Calculated properties

r2SCAN+DMFT at 600 K with a fixed double counting, paramagnetic, with an assumed rate for phonons predicts that hexagonal MnBe2 (P63/mmc) has a DMFT resistivity at 600 K of 108 micro-ohm cm. r2SCAN+U+rVV10 gives schafarzikite-type NiSb2O4 (110) a specific surface energy of 0.5 J/m². r2SCAN+rVV10 gives rhombohedral La6MoO12 (21-31) (R-3) a specific surface energy of 0.8 J/m². DFT-r2SCAN gives γ-Ge3N4 (Fd-3m) a magnetization M of 0.0 Bohr magnetons per atom. DFT-HSE06 gives trigonal LaAgZnAs2 (P3m1) a magnetization M of 0.0 Bohr magnetons per atom. DFT-r2SCAN predicts that orthorhombic MgAlCrS4 (Imma) has a magnetization M of 0.0 Bohr magnetons per atom. DFT-r2SCAN gives tetragonal Mg2Rh4GaGe (P4/mmm) a magnetization M of 0.0 Bohr magnetons per atom. r2SCAN+rVV10 gives orthorhombic BaTb2O4 (Pnma) an average volume per atom of 16 A^3/atom. DFT-r2SCAN predicts that monoclinic Hf5ZrN5 (C2/m) has an E_form of -1.8 eV atom⁻¹. DFT-r2SCAN gives Mn6Co5Ge (P3m1) an average volume per atom of 12 A^3/atom. DFT-r2SCAN gives cubic Tb6ScS8 (Fm-3m) a crystallographic density D_x of 6.25 g/cc, a formation energy with respect to competing phases of -4 meV/atom and a density of states at the Fermi level of 0.35 per eV per atom. DFT-r2SCAN predicts that orthorhombic CaHoFe2O6 (Pmn21) has an average volume per atom of 11 A^3/atom. Experimentally, GaN (P63mc) has a thermal conductivity of 2.3 W/(cm K) (wurtzite). Boltzmann equation in r2SCAN predicts that wurtzite GaN (P63mc) has a relative coherence contribution to the lattice thermal conductivity at 300 K (BTE, r2SCAN) of 0.02 %, a ratio of κ_L in the most conductive direction to that in the least conductive at 300 K (Boltzmann transport, r²SCAN) of 1.01, a r2SCAN BTE phonon thermal conductivity κ_ph in the direction of poorest heat conduction at 300 K of 229.82 W/(m K), a mean phonon Γ/ω at 300 K (r2SCAN BTE) of 0.17 % and an average lattice thermal conductivity at 300 K (r2SCAN) of 230.7 W/(m K). DFT-r2SCAN predicts that orthorhombic MgGeSi (Cmcm) has a bulk elastic modulus of 66 GPa. r2SCAN+U predicts that mullite-type Bi2Fe4O9 (remark: without scattering by spins) has a κ_L along a at 300 K (BTE, r2SCAN+U) of 3.14 W/(m K), a b-axis lattice thermal conductivity κ_l at T = 300 K from Boltzmann transport theory at the r²SCAN+U level of 3.80 W/(m K), a κ_L along c at 300 K (r2SCAN+U, phonon BTE) of 4.21 W/(m K), a phonon thermal conductivity κ_ph in the direction where it is highest, from the Boltzmann equation with r2SCAN+U at 300 K of 4.21 W/(m K) and an average κ_L at 300 K without isotope scattering (r2SCAN+U, phonon BTE) of 3.74 W/(m K). r2SCAN+rVV10 predicts that tetragonal GaSnBi (110) (I4mm) has a work function Φ of 4.0 eV. DFT-r2SCAN predicts that the (103) surface of Sc3RuSi3 (Pnma) has a work function Φ of 3.8 eV. DFT-r2SCAN gives orthorhombic NaTa3N5 (023) (Cmcm) a work function Φ of 3.4 eV. DFT-r2SCAN gives B3 CaS (110) an ionization potential of 5.2 eV. DFT-HSE06 predicts that Mg2CdZn2Te5 (I-4m2) has a calculated energy gap of 2.3 eV. DFT-r2SCAN predicts that trigonal MgGeTeO6 (P-31c) has a crystallographic density D_x of 5.47 g/cc, a formation energy with respect to competing phases of -3 meV/atom and a cohesion energy of 4.56 eV atom⁻¹. DFT-HSE06 predicts that orthorhombic ZnSiN2 (Pna21) (carriers: electrons) has a minimum eigenvalue of the electron effective mass tensor at the HSE06 level of 0.34 m_e, a largest principal electron effective mass (HSE06) of 0.39 m_e, an assured conduction-band density of states effective mass at the HSE06 level of 0.35 m_e, a HSE06 Fermi surface complexity factor for electrons of 1, an assured Fermi surface complexity factor for electrons from HSE06 of 1 and a minimum vertical separation between the two lowest conduction bands near the CBM (HSE06) of 1.92 eV. DFT-r2SCAN gives rhombohedral Fe6Co (R-3m) a magnetization M of 2.5 Bohr magnetons per atom. r2SCAN's bands fitted to HSE06's (with spin-orbit coupling) gives tetragonal Zn2PbSiAs4 (I-4) a bandgap of the input band structure (HSE06 with SOC) of 0.59 eV. DFT-r2SCAN gives tetragonal Ag2CdSiS4 (I-42m) a G of 17 GPa and an E of 47 GPa. DFT-r2SCAN gives ZnGa2GeN4 (I-42m) a crystallographic density D_x of 6.10 g/cc, a formation energy with respect to competing phases of 6 meV/atom and a cohesion energy of 4.26 eV atom⁻¹. DFT-r2SCAN gives tetragonal Cs2K2OI2 (I4/mmm) an E_form of -1.5 eV atom⁻¹. r2SCAN+rVV10 gives tetragonal Al2GeS (I-42d) an average volume per atom of 22 A^3/atom. DFT-r2SCAN gives trigonal La2Al7 (P-3m1) a clean-limit London penetration depth (r2SCAN, with any spin-orbit correction) of 60 nm, an intrinsic coherence length ξ_0 (r²SCAN, SOC-corrected where applicable) of 2069 nm, a λ⟨ω²⟩ (r2SCAN, with any SOC correction) of 207 meV², an Allen-Dynes logarithmic average frequency ω_ln (r2SCAN, any SOC correction included) of 18.3 meV and a μ₀H_c(0 K) of 2 mT. DFT-HSE06 predicts that hexagonal ordered GaTe0.25Se0.75 (P63mc) has a calculated energy gap of 1.4 eV. DFT-r2SCAN predicts that monoclinic ordered In0.75Ga0.25N (Cm) has an E_form of -0.2 eV atom⁻¹. r2SCAN+rVV10 predicts that cubic Cs2AgNdBr6 (Fm-3m) has an E_form of -1.8 eV atom⁻¹.